1. AlGaO₆Te (#102): r²SCAN specific heat at constant volume at 298 K 0.479 kJ/(kg K)